DFT results

[MACE-MPA-0 (machine-learned potential)] TaMoIr3Co3 (Amm2), -1.5% biaxial strain in the (010) plane: E_strain = 10.09 meV/atom, ⟨σ∥⟩ (tension positive) = -8.078 GPa
[PBE+D3(BJ)] Bi3SbTe6 (R3m), (0001) plane strained biaxially by +2%, remaining dimensions unchanged: E_strain = 7.444 meV/atom, ⟨σ∥⟩ (tension positive) = 1.734 GPa
[PET-MAD-S 1.6 (machine-learned potential)] Nb2Ru4CuAl3 (Amm2), (010) plane strained biaxially by +1.6%, remaining dimensions unchanged: E_strain = 9.375 meV/atom, ⟨σ∥⟩ (tension positive) = 6.272 GPa
[PET-OMat-S+D3(BJ) (machine-learned potential)] CaRh2O4 (Fd-3m), +1.5% shear strain between [001] and [110]: E_strain = 0.336 meV/atom, shearing stress = 0.617 GPa
[GFN1-xTB (tight binding)] Al4PAs3 (Pmm2), (001) in-plane biaxial strain of +2%: E_strain = 4.256 meV/atom, ⟨σ∥⟩ (tension positive) = 1.533 GPa
[MACE-MPA-0 (machine-learned potential)] In5P3As2 (I-4m2), +1% uniaxial strain along [100]: E_strain = 0.607 meV/atom, axial stress under uniaxial loading (tensile positive) = 0.699 GPa
[PET-OMAD-S (machine-learned potential)] ScInO3 (R32), +1.6% strain applied along the [11-20] axis: E_strain = 1.834 meV/atom, axial stress under uniaxial loading (tensile positive) = 3.081 GPa
[rigid-ion Morse (force field)] MgZn4O5 (I-4m2), (110) plane strained biaxially by +3%, remaining dimensions unchanged: E_strain = 18.13 meV/atom, ⟨σ∥⟩ (tension positive) = 7.665 GPa
[PET-OMat-S (machine-learned potential)] GaFeO3 (R-3), -1.5% strain applied along the [1-100] axis: E_strain = 1.790 meV/atom, axial stress under uniaxial loading (tensile positive) = -3.683 GPa
[PET-OMAD-S (machine-learned potential)] Ta5NbSb2 (P-4m2), (001) in-plane biaxial strain of -1%: E_strain = 4.532 meV/atom, ⟨σ∥⟩ (tension positive) = -4.052 GPa
[LDA] M'-YTaO4 (P2/c), -2.25% biaxial strain in the (001) plane, other dimensions held: E_strain = 15.73 meV/atom, ⟨σ∥⟩ (tension positive) = -10.11 GPa
[SevenNet-l3i5 (machine-learned potential)] Pb3ZrTi2O9 (P4mm), (001) plane strained biaxially by +2%, remaining dimensions unchanged (remark: doubtful: it relaxed to a cell whose proportions differ from the given one's by over 8%): E_strain = 8.613 meV/atom, ⟨σ∥⟩ (tension positive) = 4.536 GPa